Calculated properties

compound, theory, remark, result
Cu_1 on Ir(111), r²SCAN+rVV10, -, "closest Ir separation at the diffusion saddle point (lowest-barrier hop) 2.42 Å; transition-state height above the clean surface's topmost atom, for the lowest-barrier hop 1.97 Å; Bader charge at the saddle point of the lowest-barrier hop 0.30 e; adatom local spin magnetic moment, magnitude, by Hirshfeld analysis at the saddle of the minimum-barrier hop 0.00 μ_B"
isolated Mo adatom on Cu(100) with 25% Ir in the top layer, r²SCAN+rVV10, "the adatom is metastable, as it's lower once it enters or rearranges the surface; functionals disagree on its spin; the added element's arrangement is assumed", "minimum adatom–Ir distance in the ground-state adsorption geometry 2.31 Å; adatom height at the lowest-energy site, relative to the outermost atom of the clean surface 1.74 Å; Bader charge at the preferred adsorption site 0.55 e; magnitude of the Hirshfeld atomic spin population N↑ − N↓ of the adatom at the minimum-energy site 2.64 μ_B"
a single Ru adatom on two layers of pseudomorphic Ir on Rh(111), PBEsol, functionals disagree on its spin; the added element's arrangement is assumed, "closest Ir separation at the diffusion saddle point (lowest-barrier hop) 2.37 Å; transition-state height above the clean surface's topmost atom, for the lowest-barrier hop 1.93 Å; Bader charge at the saddle point of the lowest-barrier hop 0.27 e; adatom local spin magnetic moment, magnitude, by Hirshfeld analysis at the saddle of the minimum-barrier hop 1.71 μ_B"